Q: What does r²SCAN give for AsOPTi6 (Cm)?
A: The mean distance from As to its 8 nearest neighbours is 2.593 Å and the mean distance from P to its 8 nearest neighbours is 2.521 Å.